crystal  symmetry  case  method  remark  result
(10$\bar{3}$) monoclinic AcHg$_2$O surface  P2$_1$/m  -  r2SCAN  -  E$_{vac}$ − E$_F$ 3.00 eV
tetragonal Fe$_3$Co$_4$Ga  P4/mmm  -  r2SCAN  -  shear elastic modulus 114 GPa; elastic modulus 290 GPa
trigonal MnCoGa  P3m1  -  r2SCAN  -  volumetric mass density 8.24 g/cm^3; energy above the convex hull of competing phases 67 meV per atom; crystal binding energy relative to isolated atoms 3.79 eV atom⁻¹; total DOS at the Fermi energy 0.48 per eV per atom
tetragonal AgZn$_2$InTe$_4$  I$\bar{4}$2m  -  G0W0 with spin-orbit coupling  -  theoretical bandgap energy 1.40 eV
Sc3Ti5N8  R-3m  -  PBEsol  -  theoretical bandgap energy 0.00 eV
cubic Mg$_6$SiO$_8$  Fm$\bar{3}$m  -  Boltzmann equation in r²SCAN  -  ratio of coherence conductivity κ$_c$ to total lattice thermal conductivity κ$_L$ at 300 K (BTE with the r2SCAN functional) 4.36 %; ratio of maximum to minimum directional lattice thermal conductivity at 300 K from the Boltzmann transport equation with the r2SCAN functional 1.00; lattice thermal conductivity along the least conductive direction at 300 K (BTE, r2SCAN) 16.98 W/mK; average frequency-normalised phonon linewidth at 300 K (Boltzmann transport, r2SCAN) 1.04 %; r2SCAN BTE lattice thermal conductivity at 300 K, averaged over x, y and z 16.98 W/mK; average lattice thermal conductivity at 300 K for a grain size of 50 nm (r2SCAN) 9.1 W/mK
tetragonal Cu$_4$HfTe$_4$  I$\bar{4}$2m  gap: HSE06, wavelength: 800, thickness: 500  r2SCAN  -  theoretical Kane energy at the minimum direct band gap 0.98 eV
rhombohedral Sc$_6$MoO$_{12}$  R$\bar{3}$  -  a learned potential, at 300 K with vibrations, on a structure that the potential relaxed and DFT didn't  -  mean atomic volume at T = 300 K from a machine-learned force field with lattice vibrations 11.31 Å3/atom
tetragonal Zn$_3$Mn$_9$O$_{16}$  P$\bar{4}$m2  -  HSE06, on the structure from r²SCAN  -  ε$_{inf}$ 4.57
(20$\bar{2}$1) P2-sodium cobalt oxide surface  P6$_3$/mmc  no spin  r²SCAN+U  may be polar  γ$_{surf}$ 1.62 J m-2
tetragonal ZnMnAl$_4$Se$_8$  P$\bar{4}$  -  r²SCAN+rVV10  without scattering by spins  κ$_{ph}$,a (300 K, r2SCAN BTE) 6.48 W/mK; b-axis lattice thermal conductivity at 300 K from the Boltzmann transport equation with r2SCAN 6.48 W/mK; κ$_{ph}$ ∥ c (300 K, BTE, r2SCAN) 7.45 W/mK; κ$_L$ (avg., isotopically pure, 300 K, r2SCAN-BTE) 6.98 W/mK; r2SCAN Boltzmann-transport lattice thermal conductivity κ$_l$ along the best-conducting direction at 300 K 7.45 W/mK
hexagonal Zr$_6$CuPb$_2$  P$\bar{6}$2m  -  r2SCAN  -  shear elastic modulus 57 GPa; elastic modulus 145 GPa